When HgZn4Te5 (I-4m2) is calculated with r2SCAN+D3(BJ)+SOC, the hole effective mass (harmonic mean over directions) is 0.156 m₀. We ran LDA on an Ag dopant on a Bi site (AgBi) in Bi₄SnSc₅ (I4/m) (1 in every 12 substituted) and found that its DOS near E_F (about ±0.4 eV) is 0.386 states/eV per atom. We ran GGA-PBEsol on a (100) film of CaZn2GaSi (about 8 Å thick (on the ordered crystal's own axes)) and found that its unit-cell edge length a is 4.034 Å, its b-axis lattice constant is 11.01 Å, its average nearest-neighbor distance is 2.640 Å and its thickness between the outermost atoms is 6.577 Å. We ran GGA-PBEsol on a neutral Ba vacancy (VBa) in Cu₃Ni₂Ba (Cmcm) (24-atom simulation cell) (remark: doubtful: the average over energy may be far from the value at the Fermi level itself, and can even change the other way) and found that its DOS near E_F (about ±0.4 eV) is 0.819 states/eV per atom. When a sheet of P2WO8 (P-3m1) (2 layers) is calculated with optB86b-vdW, the conduction band minimum below the vacuum level is 8.14 eV. We ran r2SCAN+rVV10 on a free-standing 2D crystal of SnVS₄ (Pmn2₁) (2L) (remark: doubtful: the cells may differ in a second way, such as a distortion that only some of them made, so their differences needn't come from the stated change) and found that its IP is 6.40 eV. We ran r2SCAN+SOC on a free-standing 2D crystal of Ta₂S (P4/nmm) (1L) and found that its workfunction is 3.78 eV. We ran HSE12s on tetragonal MoB(100) (7.8 Å thick film) and found that its workfunction is 4.31 eV. We ran HSEsol on a La dopant on a Sr site (LaSr) in Sr₂N₂I (P1̄) (1 in every 12 substituted) and found that its DOS near E_F (about ±0.4 eV) is 0.163 states/eV per atom. We ran PBEsol+DMFT on RuCoNiAl (I-4m2) and found that its max. long-lived d moment (PM state) is 0.729 μB, its max. d-shell μ_inst is 1.581 μB and its quasiparticle mass enhancement is 1.750. When PtIrYSi₂(100) (P4/nmm) (6.1 Å thick film) is calculated with HSE12, the calculated energy band gap is 0.00 eV. When Al₅P₃As₂ (Cm) is calculated with r²SCAN, the unit-cell edge length a is 13.03 Å, the b-axis lattice constant is 3.929 Å and the c lattice constant is 9.626 Å. When AlZn₂Rh₃(010) (Cmmm) (6.3 Å thick film) is calculated with GGA-PBEsol, the specific surface energy is 2.23 J m⁻². When Al₂InPSb₂(112̄0) (P3m1) (6.4 Å thick film) is calculated with MS-B86bl, the calculated energy band gap is 0.38 eV. When CoRh(101̄0) (P3̄m1) (11.3 Å thick film) is calculated with r²SCAN, the average nearest-neighbor distance is 2.487 Å, the distance between the top and bottom atomic planes of the slab is 10.59 Å and the shortest interatomic distance d_min is 2.375 Å. When a (110) slab of ScLa₄ (≈8-Å-thick layer, film plane {100} in the underlying cubic frame) is calculated with HSE06, the calculated energy band gap is 0.00 eV.